Calculated properties

ωB97M-V//r²SCAN+rVV10 run on Cl-terminated (-111) surface of monoclinic HfO2 with 9.2 Cl atoms per nm², reaction Hf* + 4 Cl* + 4 CH3OH(g) → Hf vacancy + Hf(OCH3)4(g) + 4 HCl(g) at a top Hf atom (originally bonded to 4 O and 3 Cl), 1.31 nm² supercell (remark: r2SCAN+rVV10 missed its lab check on which materials etch; includes the strain of a crowded layer; may include a rearrangement of the surface) finished: overall reaction energy per atom removed = 2.80 eV
r²SCAN+rVV10 run on YF3(010) slab, reaction Y* + 3 F* + 2 Hacac(g) → Y vacancy + YF(acac)2(g) + 2 HF(g) at a top Y atom (originally bonded to 8 F), 1.66 nm² supercell (remark: this method missed its lab check on which materials etch) finished: overall reaction energy per atom removed = 5.35 eV
HSE06-D3(BJ)//r²SCAN+rVV10 run on ZnF2 in its bulk form [P42/mnm], etch reaction ZnF2(s) + 2 Hhfac(g) → Zn(hfac)2(g) + 2 HF(g) (remark: only r2SCAN+rVV10 has a lab check's verdict; a structure isn't fully relaxed) finished: overall reaction energy per atom removed = 1.27 eV
r²SCAN+rVV10 run on ScF3 in its bulk form [Pm-3m], etch reaction ScF3(s) + CH4(g) → ScF2(CH3)(g) + HF(g) finished: overall reaction energy per atom removed = 6.42 eV
HSE06-D3(BJ)//r²SCAN+rVV10 run on InF3 in its bulk form [R-3c], etch reaction InF3(s) + 3 Hacac(g) → In(acac)3(g) + 3 HF(g) (remark: only r2SCAN+rVV10 has a lab check's verdict) finished: overall reaction energy per atom removed = 1.72 eV
HSE06-D3(BJ)//r²SCAN+rVV10 run on ZnCl2 in its bulk form [Pna21], etch reaction ZnCl2(s) + N2H4(g) → ZnCl2(N2H4)(g) (remark: only r2SCAN+rVV10 has a lab check's verdict) finished: overall reaction energy per atom removed = 0.60 eV
rev-vdW-DF2//r²SCAN+rVV10 run on LaF3 in its bulk form [P-3c1], etch reaction LaF3(s) + Hacnac(g) → LaF2(acnac)(g) + HF(g) (acnac = 4-iminopent-2-en-2-olate) (remark: only r2SCAN+rVV10 has a lab check's verdict) finished: overall reaction energy per atom removed = 3.99 eV
rev-vdW-DF2//r²SCAN+rVV10 run on AlF3 in its bulk form [R-3c], etch reaction AlF3(s) + NH3(g) → AlF2(NH2)(g) + HF(g) (remark: only r2SCAN+rVV10 has a lab check's verdict) finished: overall reaction energy per atom removed = 3.66 eV
RPBE//r²SCAN+rVV10 run on MgF2(110) slab, reaction Mg* + 2 F* + 2 SiCl4(g) → Mg vacancy + MgCl2(g) + 2 SiFCl3(g) at a top Mg atom (originally bonded to 5 F), 1.58 nm² supercell (remark: r2SCAN+rVV10 missed its lab check on which materials etch) finished: overall reaction energy per atom removed = 3.10 eV
ωB97M-V//r²SCAN+rVV10 run on HfF4(100) slab, reaction Hf* + 4 F* + 3 Si(CH3)3(OCH3)(g) → Hf vacancy + HfF(OCH3)3(g) + 3 SiF(CH3)3(g) at a top Hf atom (originally bonded to 6 F), 1.52 nm² supercell (remark: r2SCAN+rVV10 missed its lab check on which materials etch) finished: overall reaction energy per atom removed = 3.37 eV
ωB97M-V//r²SCAN+rVV10 run on CdF2(111), reaction Cd* + 2 F* + Al(CH3)3(g) → Cd vacancy + CdF(CH3)(g) + AlF(CH3)2(g) at a top Cd atom (originally bonded to 7 F), 1.50 nm² cell (remark: r2SCAN+rVV10 missed its lab check on which materials etch) finished: overall reaction energy per atom removed = 3.04 eV
HSE06-D3(BJ)//r²SCAN+rVV10 run on amorphous Al2O3 with 7.2×10¹⁴ F atoms/cm², reaction Al* + 3 F* + 3 HCOOH(g) → Al vacancy + Al(HCOO)3(g) + 3 HF(g) at a top Al atom (originally bonded to 2 O and 2 F), 1.11 nm² supercell (remark: r2SCAN+rVV10 missed its lab check on which materials etch; one patch of a glass that a learned potential made; the surface is metastable, as it has a lower form) finished: overall reaction energy per atom removed = 3.06 eV
RPBE//r²SCAN+rVV10 run on β-ZrF4(-111) slab, reaction Zr* + 4 F* + 2 C2H6(g) → Zr vacancy + ZrF2(C2H5)2(g) + 2 HF(g) at a top Zr atom (originally bonded to 6 F), 1.80 nm² supercell (remark: r2SCAN+rVV10 missed its lab check on which materials etch) finished: overall reaction energy per atom removed = 5.62 eV
r²SCAN+rVV10 run on fluorinated (111) surface of cubic bixbyite In2O3, 3.4 F atoms/nm², reaction In* + 3 F* + 3 Zn(C2H5)2(g) → In vacancy + In(C2H5)3(g) + 3 ZnF(C2H5)(g) at a top In atom (originally bonded to 3 O and 3 F), 1.78 nm² supercell (remark: this method missed its lab check on which materials etch) finished: overall reaction energy per atom removed = 5.64 eV
HSE06-D3(BJ)//r²SCAN+rVV10 run on fluorinated wurtzite ZnO(10-10) with 11.9 F/nm², reaction Zn* + 2 F* + H(Me2amd)(g) → Zn vacancy + ZnF(Me2amd)(g) + HF(g) (Me2amd = N,N'-dimethylacetamidinate) at a top Zn atom (originally bonded to 4 F and 1 O), 1.34 nm² supercell (remark: r2SCAN+rVV10 missed its lab check on which materials etch; the surface is metastable, as it has a lower form) finished: overall reaction energy per atom removed = 2.41 eV
r²SCAN+rVV10 run on β-Ga2O3 (010), clean surface, reaction Ga* + 3 Htfac(g) → Ga vacancy holding 3 H + Ga(tfac)3(g) (tfac = trifluoroacetylacetonate) at a top Ga atom (originally bonded to 3 O), 1.37 nm² supercell (remark: this method missed its lab check on which materials etch; the surface is metastable, as it has a lower form) finished: overall reaction energy per atom removed = -4.19 eV
HSE06-D3(BJ)//r²SCAN+rVV10 run on NiCl2(10-14), reaction Ni* + 2 Cl* + 2 H2(g) → Ni vacancy + NiH2(g) + 2 HCl(g) at a top Ni atom (originally bonded to 5 Cl), 1.44 nm² cell (remark: r2SCAN+rVV10 missed its lab check on which materials etch; another spin state is close in energy) finished: overall reaction energy per atom removed = 6.17 eV
HSE06-D3(BJ)//r²SCAN+rVV10 run on LaCl3 in its bulk form [P63/m], etch reaction LaCl3(s) + 2 Hacac(g) → LaCl(acac)2(g) + 2 HCl(g) (remark: only r2SCAN+rVV10 has a lab check's verdict) finished: overall reaction energy per atom removed = 2.82 eV
RPBE//r²SCAN+rVV10 run on GaF3(01-12) at its fivefold site, reaction Ga* + 3 F* + Al(CH3)3(g) → Ga vacancy + GaF2(CH3)(g) + AlF(CH3)2(g) at a top Ga atom (originally bonded to 5 F), 2.01 nm² cell (remark: r2SCAN+rVV10 missed its lab check on which materials etch) finished: overall reaction energy per atom removed = 0.72 eV
r²SCAN+rVV10 run on CoCl2 in its bulk form [R-3m], etch reaction CoCl2(s) + 2 PEt3(g) → CoCl2(PEt3)2(g) (remark: another spin state is close in energy) finished: overall reaction energy per atom removed = -0.93 eV
RPBE//r²SCAN+rVV10 run on CaF2(111) slab, reaction Ca* + 2 F* + CH3COOH(g) → Ca vacancy + CaF(CH3COO)(g) + HF(g) at a top Ca atom (originally bonded to 7 F), 1.52 nm² supercell (remark: r2SCAN+rVV10 missed its lab check on which materials etch) finished: overall reaction energy per atom removed = 4.47 eV
r²SCAN+rVV10 run on LiF(100) slab, reaction Li* + F* + 2 CO(g) → Li vacancy + LiF(CO)2(g) at a top Li atom (originally bonded to 5 F), 1.18 nm² supercell (remark: not checked against measurements) finished: overall reaction energy per atom removed = 3.42 eV
r²SCAN+rVV10 run on Cu (bulk) [Fm-3m], etch reaction Cu(s) + 2 HCl(g) + 2 PMe3(g) → CuCl2(PMe3)2(g) + H2(g) finished: overall reaction energy per atom removed = -1.58 eV
ωB97M-V//r²SCAN+rVV10 run on HfF4(100) slab with one more HfF4 unit, reaction Hf* + 4 F* + C2H6(g) → HfF3(C2H5)(g) + HF(g) at the added Hf atom (originally bonded to 6 F), 1.52 nm² supercell (remark: r2SCAN+rVV10 missed its lab check on which materials etch) finished: overall reaction energy per atom removed = 4.46 eV
rev-vdW-DF2//r²SCAN+rVV10 run on NiF2(110) slab, reaction Ni* + 2 F* + 2 Sn(acac)2(g) → Ni vacancy + Ni(acac)2(g) + 2 SnF(acac)(g) at a top Ni atom (originally bonded to 5 F), 1.20 nm² supercell (remark: r2SCAN+rVV10 missed its lab check on which materials etch; another spin state is close in energy) finished: overall reaction energy per atom removed = 1.54 eV
HSE06-D3(BJ)//r²SCAN+rVV10 run on fluorine-terminated m-HfO2(-111) with a F surface density of 18.3 nm⁻², reaction Hf* + 4 F* + 3 Ga(NMe2)3(g) → Hf vacancy + HfF(NMe2)3(g) + 3 GaF(NMe2)2(g) at a top Hf atom (originally bonded to already come out onto the surface, 6.3 Å from its site, and has 6 F), reconstructed surface, 1.31 nm² cell (remark: r2SCAN+rVV10 missed its lab check on which materials etch; the surface has many rebuilt forms, and lower ones may exist; the surface is metastable, as it has a lower form) finished: overall reaction energy per atom removed = 3.86 eV
ωB97M-V//r²SCAN+rVV10 run on fluorinated rutile SnO2(110), with 9.3 F per nm², reaction Sn* + 4 F* + 3 Hhfac(g) → Sn vacancy + SnF(hfac)3(g) + 3 HF(g) at a top Sn atom (originally bonded to 5 O and 1 F), 1.29 nm² cell (remark: r2SCAN+rVV10 missed its lab check on which materials etch; sensitive to the slab's thickness) finished: overall reaction energy per atom removed = 5.45 eV
rev-vdW-DF2//r²SCAN+rVV10 run on fluorine-terminated m-ZrO2(-111) with a F surface density of 18.0 nm⁻², reaction Zr* + 4 F* + SiBr4(g) → Zr vacancy + ZrF3Br(g) + SiFBr3(g) at a top Zr atom (originally bonded to already come out onto the surface, 6.4 Å from its site, and has 6 F), reconstructed surface, 1.33 nm² cell (remark: r2SCAN+rVV10 missed its lab check on which materials etch; the surface has many rebuilt forms, and lower ones may exist; the surface is metastable, as it has a lower form) finished: overall reaction energy per atom removed = 1.76 eV
HSE06-D3(BJ)//r²SCAN+rVV10 run on fluorinated anatase TiO2(101) with an F coverage of 10.3 nm⁻², reaction Ti* + 4 F* + 2 Sn(acac)2(g) → Ti vacancy + TiF2(acac)2(g) + 2 SnF(acac)(g) at a top Ti atom (originally bonded to 4 O and 2 F), 1.16 nm² supercell (remark: r2SCAN+rVV10 missed its lab check on which materials etch) finished: overall reaction energy per atom removed = 3.13 eV
r²SCAN+rVV10 run on amorphous-phase AlOF, reaction Al* + 3 F* + 2 HNMe2(g) → Al vacancy + AlF(NMe2)2(g) + 2 HF(g) at a top Al atom (originally bonded to 4 F and 2 O), reconstructed surface, 1.39 nm² cell (remark: this method missed its lab check on which materials etch; one site of one small amorphous model) finished: overall reaction energy per atom removed = 7.60 eV
rev-vdW-DF2//r²SCAN+rVV10 run on Rh (bulk) [Fm-3m], etch reaction Rh(s) + 2 HCl(g) + CO(g) → RhCl2(CO)(g) + H2(g) (remark: only r2SCAN+rVV10 has a lab check's verdict) finished: overall reaction energy per atom removed = 0.86 eV
RPBE//r²SCAN+rVV10 run on fluorinated bixbyite Y2O3(111), with 3.1 F per nm², reaction Y* + 3 F* + 3 Sn(acac)2(g) → Y vacancy + Y(acac)3(g) + 3 SnF(acac)(g) at a top Y atom (originally bonded to 3 O and 3 F), 1.94 nm² cell (remark: r2SCAN+rVV10 missed its lab check on which materials etch) finished: overall reaction energy per atom removed = 3.77 eV